DFT results

crystal, space group, system, functional, remark, highest Γ-point phonon frequency [cm⁻¹]
Al3InSe4, Pm-3m, +1.6% uniaxial strain along [110], PBEsol, without LO-TO splitting, 189
SnO, Pmn2₁, +3.6% shear strain between [100] and [001], rVV10, without LO-TO splitting, 459